Computed values

crystal & space group & case & functional & remark & result \\
\hline
fluorinated α-Al2O3(0001), with 10.2 F per nm² & - & ligand transfer F* + Al(CH3)3 → CH3* + AlF(CH3)2, which hands CH3 to a top Al atom (originally bonded to 2 O and 2 F; already with 2 CH3 in place of as many F), 1.37 nm² cell & r²SCAN+rVV10 & other bonds change too; the product has a lower form; the starting surface has a lower form & bond length of the newly formed C–Al bond in the product state 1.95 Å \\
TiSi2 & Cmcm & C trapped at a vacancy of Si, the lowest of the inequivalent Si sites, C next to 2 Si and 2 Ti, including the vacancy's formation, C taken from CH4 with release of H2, removed Si referred to the pure element & RPBE on rescaled r²SCAN geometries & not checked against measurements & dissolution energy neglecting zero-point vibrations 3.43 eV; solution energy E_sol with r²SCAN ZPE 2.85 eV \\
initially bare NiSi(010), in the setting Pnma, whose b is the shortest axis, after adsorbing 7.1 S per nm² & - & reaction 1/2 S2(g) → S(surface), 1.13 nm² cell & rev-vdW-DF2//r²SCAN+rVV10 & not checked against measurements; a rebuilt layer, which a real surface needn't reach; the starting surface has a lower form & mean energy change of the reaction on going from zero to this coverage -2.36 eV; interval-averaged reaction energy (coverage from 3.5/nm² to the current coverage) -2.08 eV \\
substoichiometric polar Pca2_1 ZrO2 with uncompensated oxygen vacancies occupying 1.56% of the O sublattice & - & (001) film at -2% biaxial strain, Zr32O63 cell, lowest unconstrained path found for polarization reversal in 32 formula units & r2SCAN meta-GGA & not checked against measurements; the path passes a structure below both polar states; a path that begins at a vacancy wasn't tried & switching barrier Eb 28.7 meV per formula unit \\
α-cristobalite SiO2(101) surface with 4.9 single silanol groups per nm² & - & Si atom (in C6H18Cl2GeSbSi2; bonded to 3 C and Sb; one of 2 alike) of the adsorbed product of the step O-GeCl3* + Sb(SiMe3)3 → O-GeCl2(Sb(SiMe3)2)* + SiMe3Cl (earlier: GeCl4 binds at O-H and loses Cl as HCl), coverage 0.61 per nm² & r²SCAN on r²SCAN+rVV10 geometries & the product may have lower forms & ground-state q_Bader(Si) 2.27 e \\
Cl-transfer step from adsorbed BHCl2 to the Rh(100) surface, BHCl2* → BHCl* + Cl* & - & - & rev-vdW-DF2 & this method missed its lab check; further bonds break past the saddle & intrinsic activation energy of the surface step, from the adsorbed reactant 0.00 eV; ETS − E(gas-phase reactant) -1.95 eV \\
cubic CoAl & Pm-3m, No. 221 & Al lattice sites left vacant at random, 2.8 per 100 lattice sites, or 6% of the Al sites, begun with parallel moments, atoms at rest, averaged over directions, two spin channels in parallel & PBEsol + Kubo-Greenwood & the extrapolation to zero broadening is over 20% unsure; spin mixing could raise it & residual (zero-temperature) resistivity 30.1 μΩ-cm; specific residual resistivity of the defects ρ0/c 11 μΩ cm per % of sites \\
amorphous In-Ga-Zn oxide (In:Ga:Zn = 2:1:2) & - & O atom (neighbours Ga at 1.84 Å (which has 4 O), Zn at 2.02 Å (5 O), Zn at 2.04 Å (4 O); 2.44 Å from the defect) at interstitial H (charge -1; as H on metal; nearest metals Zn at 1.7 Å, Ga at 2.0 Å, Zn at 2.0 Å, Ga at 3.1 Å and Zn at 3.2 Å) & r2SCAN meta-GGA & not checked against measurements; a learned potential made the glass; usually not the lowest form at this charge; without the cell's charged background, about 0.2 eV higher per unit of positive charge; with the core hole its sign may differ & O 1s binding energy shift in the initial-state approximation, relative to the O mean in the pristine film -0.55 eV; O 1s binding energy shift in the initial-state approximation, relative to the same atom without the defect -0.60 eV \\
reaction HI* + O* → OH* + I* on Co/Si-terminated CoSi2(110) & - & - & rev-vdW-DF2 & - & length of the breaking I-H bond in the transition state 1.71 Å; TS H···O distance (bond formation) 1.67 Å; ν‡ (magnitude of the imaginary frequency, fixed slab) 68 cm⁻¹; net Bader charge of the adsorbate at the transition state -1.43 e; ZPE correction to the forward barrier -0.02 eV \\
the reaction RuCl4* → RuCl3* + Cl* on Al-terminated RuAl(100) precovered with 16.7 H per nm² & - & 1.07 nm² cell & RPBE//rev-vdW-DF2 & the layer rearranges into a higher form than its reference, and a lower one may exist & TS energy shift, covered minus clean surface, gas-referenced 0.52 eV \\
reaction Ni(PF3)* → Ni* + PF3* on Ni-terminated δ-Ni2Si(100) (axes b < a < c) precovered with 8.6 SiCl per nm² & - & 1.05 nm² cell & RPBE//rev-vdW-DF2 & the layer rearranges into a lower form than its reference; the layer has a lower arrangement that the search missed; the layer rearranges into a higher form than its reference, and a lower one may exist & reverse barrier height, Eb,rev, from products at infinite separation on the surface 1.15 eV \\
elementary step O3(ad) → O2(ad) + O(ad) on acac-modified Ir(111) (ligand density 1.9 nm⁻²) & - & 1.61 nm² cell, acac: acetylacetonate & optB88-vdW//rev-vdW-DF2 & the same calculation in rev-vdW-DF2 missed its lab check on clean surfaces' barriers; an adsorbed state may be short-lived; no saddle was found on the path & energy of the highest point on the proposed reaction path with respect to the isolated adsorbed products 2.31 eV \\
co-substituted antipolar Pbca-HfO2 with Al at a cation fraction of 3.12% and H at an anion fraction of 1.56% & - & stress-free, one quasi-random Hf31AlO63H cell & r²SCAN+rVV10 & - & mean atomic charge of Al from Bader analysis 2.60 e; mean atomic charge of Hf from Bader analysis 2.73 e; mean atomic charge of H from Bader analysis -0.63 e; mean atomic charge of O from Bader analysis -1.37 e \\
amorphous oxide with a metal composition of In:Ga:Zn = 2:1:3 & - & O atom (neighbours Zn at 1.85 Å (which has 3 O), Zn at 1.93 Å (4 O), In at 2.07 Å (5 O); 3.37 Å from the defect) at an O vacancy (charge +2; the missing O was bonded to 1 Ga and 3 Zn; nearest metals Zn at 2.3 Å, Zn at 2.4 Å, Zn at 2.6 Å, Ga at 3.0 Å and Zn at 3.4 Å) & r2SCAN meta-GGA & not checked against measurements; a learned potential made the glass; without the cell's charged background, about 0.2 eV higher per unit of positive charge; with the core hole its sign may differ & O 1s binding energy shift in the initial-state approximation, relative to the O mean in the pristine film 0.30 eV; O 1s binding energy shift in the initial-state approximation, relative to the same atom without the defect 0.49 eV \\
OH(ads) on clean Au(111) & - & coverage 0.86 per nm², intact & rev-vdW-DF2 & the real surface's reconstruction is left out & closest bonding distance of adsorbate O to surface Au 2.30 Å \\
reaction HfCpCl* → Hf(Cp)* + Cl* on Hf/N-terminated HfN(100) & - & - & r²SCAN+rVV10//rev-vdW-DF2 & this method puts whole depositions too far uphill & reaction energy for separately adsorbed reactants and products 0.64 eV \\